VMo2N3 [P-3m1, trigonal] | SevenNet-0 (machine-learned potential) | cell volume per atom: 9.7 Å³ per atom
Sr2HfPbO6 [C2/m, monoclinic] | MACE-MPA-0 (machine-learned potential) (remark: without LO-TO splitting) | highest optical phonon frequency at Γ: 708 cm⁻¹
WMo3Te8 [Imm2, orthorhombic], P = 3 GPa | rev-vdW-DF2 (remark: doubtful) | electron effective mass: 0.42 m_0
Hf3TiO8 [Immm, orthorhombic], biaxial ε∥ = +1.5%, (001) plane | PBE (remark: doubtful) | electron effective mass: 1.49 m_0